DFT results

We ran r²SCAN on the (211) surface of Ca2SnTe3 (I4/mmm) and found that its surface energy is 0.41 J/m2.

When the (11-20) surface plane of NiAs-type MgTe (P6<sub>3</sub>/mmc, no. 194) is calculated with r2SCAN+rVV10, the surface energy is 0.58 J/m2.